Computed values

With transition-state theory on r2SCAN+rVV10, we obtain for the reaction Si-O + H2O → Si-OH + H-O of one molecule with one Si-O bond in HfSiO4 glass (site selected as typical, Si–O distance 1.62 Å, first shell of 4 O for the attacked Si and 2 Si for the leaving O, Si–O–Si = 133°) (remark: not checked against measurements; a learned potential made the glass; the search is unsure in glasses with a metal; no tunnelling or back reaction) a decadic logarithm of the rate coefficient in s⁻¹ for a molecule in the site neighbouring the bond at 400 °C of -1.2, a log10(r/s⁻¹) for the per-bond rate r at 400 °C and an equilibrium gas pressure of 1 bar of -5.4, a decadic logarithm of the rate coefficient in s⁻¹ for a molecule in the site neighbouring the bond at 900 °C of 4.2 and a log10(r/s⁻¹) for the per-bond rate r at 900 °C and an equilibrium gas pressure of 1 bar of -1.0.
With HSE06-D3(BJ)//r2SCAN+rVV10 with a ωB97M-V cluster correction, we obtain for the etch step Cl2(g) → Cl (on the site's neighbour Ge and the site's own Ge) + Cl (on the site's own Ge), with the surface's Ge-Ge parted (the first reaction of Cl2 near the Ge-Si back bond of (*Ge)(*Si)GeCl2; once the site has reacted with 1 Cl2) on Cl-covered Si0.5Ge0.5(100) surface (2×1, 1 Cl on each dimer atom) (at a site with one Ge that starts bonded to Cl at 2.18, Cl at 2.27, Si at 2.44 and Ge at 2.52 Å, 1.22 nm² cell) (remark: not checked against measurements; includes the strain of a crowded layer; one random arrangement of the alloy) an E_ads = E(surface + reactant) − E(surface) − E(reactant) of -0.17 eV and a relative energy of the product (separated reactants = 0) of -1.85 eV.